Calculated properties

r²SCAN predicts that Ca$_4$Rh$_7$Bi$_6$ [Im$\bar{3}$m] has a bulk elastic modulus of 97 GPa. r2SCAN+rVV10 gives Nb$_3$Te [Pm$\bar{3}$n] a bulk elastic modulus of 181 GPa. r2SCAN+rVV10 gives InAsS [P21/m] a bulk elastic modulus of 36 GPa. r2SCAN+rVV10 gives YSc$_2$AsTe$_3$ [P2$_1$/m] a bulk elastic modulus of 50 GPa. r2SCAN+rVV10 gives Ca$_4$CuGa$_3$ [Amm2] a bulk elastic modulus of 39 GPa. r2SCAN+U gives BeCr2O4 [Pnma] a bulk elastic modulus of 222 GPa. DFT-LDA gives B2 HfPd a bulk elastic modulus of 179 GPa. r²SCAN gives Y$_3$Al$_4$ [Immm] a bulk elastic modulus of 69 GPa. r2SCAN+U predicts that Mn$_7$F$_{16}$ [R$\bar{3}$] has a bulk elastic modulus of 70 GPa. r2SCAN+rVV10 gives Heusler ScNi$_2$Sn a bulk elastic modulus of 147 GPa. r²SCAN predicts that Sc3SbTe3 [I4132] has a bulk elastic modulus of 46 GPa. GGA-PBEsol predicts that β-CdP$_2$ [P4$_3$2$_1$2] has a bulk elastic modulus of 63 GPa.